| formula | symmetry | system | method | electron affinity (EA) [eV] | experiment |
|---|---|---|---|---|---|
| α-quartz GeO2 | P3121 | (0001) surface, 11.6 Å film | LDA | 5.48 | - |
| NiCs2O2(110) surface | #139 | 12.3 Å film | PBE | 2.31 | - |
| ZnCdTe2(11-20) surface | #156 | 4.5 Å film | HSE06@PBE | 3.00 | - |
| GaTe | #160 | 2D sheet, 1 layer | r²SCAN+D3(BJ) | 3.68 | - |
| SrZnNF | P4/nmm | (100) surface, 7.3 Å film | PBE | 3.51 | - |
| ZrHfO4 | I-4m2 | (100) surface, 4.0 Å film | PBE | 2.85 | - |
| Hf3S5Se | - | 2D sheet | SCAN | 5.05 | - |
| SbPO4 | P21/m | sheet, 1 layer | r²SCAN+D3(BJ) | 1.96 | - |
| galena (PbS) | #225 | (001) surface, 8.9 Å film | PBEsol | 3.56 | PbS (Fm-3m): electron affinity = 4.6 eV (300 K) |
| Sn2CGe(11-20) surface | #160 | 6.0 Å film | PBE | 4.18 | - |
| As2Se3 | P21/c | sheet, 1 layer | LDA | 4.09 | - |
| ferroelectric NaNO2(110) surface | - | 14.8 Å film | revTPSS | 3.05 | - |